| Formula | System | Functional | Remark | Result |
|---|---|---|---|---|
| amorphous In-Zn oxide (In:Zn = 1:5) | O atom (of a hydroxyl; neighbours Zn at 2.01 Å (which has 4 O), Zn at 2.08 Å (5 O), In at 2.25 Å (5 O); H at 0.991 Å; 0.99 Å from the defect) at interstitial H (charge +1; as a hydroxyl; nearest metals Zn at 2.4 Å, In at 2.8 Å, Zn at 2.8 Å, Zn at 2.8 Å and In at 2.9 Å), 1 eV broadening, energy scale calibrated to ZnO's measured peak | r²SCAN with a full core hole | not checked against measurements; a learned potential made the glass; includes a lasting rearrangement of the glass | maximum cross-section σ$_{max}$ of the 1st of 3 O K-edge absorption peaks 0.99 Mb; X-ray absorption cross-section σ at the 2nd of 3 O K-edge peaks 1.28 Mb; photoabsorption cross-section σ at the 3rd of 3 O K-edge peaks 0.39 Mb |
| a-InGaZnO (In:Ga:Zn = 1:1:2) | O atom (neighbours Ga at 1.90 Å (which has 4 O), Zn at 1.94 Å (4 O), Ga at 2.06 Å (5 O), In at 2.41 Å (5 O)), defect-free, quenched sample 8, 1 eV broadening, energy scale calibrated to ZnO's measured peak | r²SCAN with a full core hole | not checked against measurements; a learned potential made the glass | maximum cross-section σ$_{max}$ of the 1st of 3 O K-edge absorption peaks 1.26 Mb; X-ray absorption cross-section σ at the 2nd of 3 O K-edge peaks 0.86 Mb; photoabsorption cross-section σ at the 3rd of 3 O K-edge peaks 0.34 Mb |
| gallium zinc oxide (amorphous, 2 Ga per 1 Zn) | O atom (neighbours Ga at 1.84 Å (which has 4 O), Ga at 1.87 Å (4 O), Ga at 2.05 Å (5 O), Zn at 2.37 Å (6 O)), defect-free, quenched sample 3, 1 eV broadening, energy scale calibrated to ZnO's measured peak | r²SCAN with half a core hole | not checked against measurements; a learned potential made the glass | maximum cross-section σ$_{max}$ of the 1st of 2 O K-edge absorption peaks 1.12 Mb; X-ray absorption cross-section σ at the 2nd of 2 O K-edge peaks 1.28 Mb |
| amorphous Ga2O3 | O atom (neighbours Ga at 1.86 Å (which has 5 O), Ga at 1.92 Å (6 O), Ga at 1.95 Å (5 O)), defect-free, quenched sample 7, 1 eV broadening, energy scale calibrated to ZnO's measured peak | r²SCAN with half a core hole | not checked against measurements; a learned potential made the glass | maximum cross-section σ$_{max}$ of the 1st of 4 O K-edge absorption peaks 1.02 Mb; X-ray absorption cross-section σ at the 2nd of 4 O K-edge peaks 0.88 Mb; photoabsorption cross-section σ at the 3rd of 4 O K-edge peaks 1.08 Mb; oxygen K-edge X-ray absorption cross section at peak 4 of 4 0.48 Mb |
| amorphous InGaZnO4 of low density (5.53 g/cm³) | O atom (neighbours Ga at 1.76 Å (which has 4 O), Ga at 1.79 Å (4 O)), defect-free, quenched sample 5, 1 eV broadening, energy scale calibrated to ZnO's measured peak | LAK with a full core hole on r²SCAN geometries | not checked against measurements; a learned potential made the glass | maximum cross-section σ$_{max}$ of the 1st of 2 O K-edge absorption peaks 1.07 Mb; X-ray absorption cross-section σ at the 2nd of 2 O K-edge peaks 0.39 Mb |
| indium gallium oxide (amorphous, 1 In per 2 Ga) | O atom (of a hydroxyl; neighbours Ga at 1.97 Å (which has 5 O), Ga at 1.99 Å (6 O); H at 0.970 Å; 0.97 Å from the defect) at interstitial H (charge +1; as a hydroxyl; nearest metals Ga at 2.5 Å, Ga at 2.5 Å, Ga at 2.7 Å, Ga at 3.3 Å and Ga at 3.5 Å), 1 eV broadening, energy scale calibrated to ZnO's measured peak | r²SCAN with a full core hole | not checked against measurements; a learned potential made the glass | maximum cross-section σ$_{max}$ of the 1st of 2 O K-edge absorption peaks 1.97 Mb; X-ray absorption cross-section σ at the 2nd of 2 O K-edge peaks 0.91 Mb |
| a-InGaZnO (In:Ga:Zn = 3:2:1) | O atom (neighbours Ga at 1.90 Å (which has 5 O), Zn at 1.97 Å (4 O), In at 2.19 Å (6 O), In at 2.23 Å (6 O)), defect-free, quenched sample 8, 1 eV broadening, energy scale calibrated to ZnO's measured peak | LAK with a full core hole on r²SCAN geometries | not checked against measurements; a learned potential made the glass | maximum cross-section σ$_{max}$ of the 1st of 3 O K-edge absorption peaks 1.42 Mb; X-ray absorption cross-section σ at the 2nd of 3 O K-edge peaks 0.79 Mb; photoabsorption cross-section σ at the 3rd of 3 O K-edge peaks 0.63 Mb |
| gallium zinc oxide (amorphous, 1 Ga per 1 Zn) | O atom (neighbours Ga at 1.83 Å (which has 4 O), Ga at 1.88 Å (4 O), Zn at 1.97 Å (5 O)), defect-free, quenched sample 7, 1 eV broadening, energy scale calibrated to ZnO's measured peak | r²SCAN with a full core hole | not checked against measurements; a learned potential made the glass | maximum cross-section σ$_{max}$ of the 1st of 3 O K-edge absorption peaks 1.33 Mb; X-ray absorption cross-section σ at the 2nd of 3 O K-edge peaks 0.94 Mb; photoabsorption cross-section σ at the 3rd of 3 O K-edge peaks 0.48 Mb |